{"formula": "MgSc2O4", "sg": "Fd-3m, No. 227", "xc": "r2SCAN", "electron effective mass m* [m0]": 0.97}
{"formula": "Mg4PtSn3", "sg": "P4/mmm, No. 123", "xc": "r2SCAN", "remark": "metallic, and in good metals electrons carry most of the heat", "bulk-to-shear modulus ratio": 4.71, "longitudinal acoustic velocity [km s⁻¹]": 3.43, "shear wave velocity [km s⁻¹]": 1.40, "average sound velocity [km s⁻¹]": 1.58, "Debye temperature TD [K]": 170, "minimum lattice thermal conductivity κ_min [W/m·K]": 0.45}
{"formula": "Ba2ZnPuS5", "sg": "Cmc21, No. 36", "xc": "HSE06", "theoretical band gap Eg [eV]": 1.40}
{"formula": "Ca2CoIrO6", "sg": "P21/c, No. 14", "xc": "r2SCAN+U", "absolute value of the spin moment μS at the Co site (SOC included) [μ_B]": 2.60, "absolute value of the spin moment μS at the Ir site (SOC included) [μ_B]": 1.02}